Computed values

formula  case  method  remark  result
dissociation of adsorbed SiHF2 into adsorbed SiF2 and H on Mo(111)  -  optB88-vdW//rev-vdW-DF2  the same calculation in rev-vdW-DF2 missed its lab check  intrinsic activation energy of the surface step, from the adsorbed reactant 0.31 eV
surface reaction CH4_ads → CH3_ads + H_ads on Ru(0001) with 13.8 × 10¹⁴ cm⁻² of preadsorbed CH  1.02 nm² surface supercell  r2SCAN+rVV10//rev-vdW-DF2  the same calculation in rev-vdW-DF2 missed its lab check on clean surfaces' barriers  intrinsic activation energy of the surface step, from the adsorbed reactant 1.80 eV; reverse activation energy relative to the separately adsorbed products 0.25 eV; ETS − E(gas-phase reactant) 1.64 eV; ΔETS relative to the clean surface (gas-phase reference for both) 1.20 eV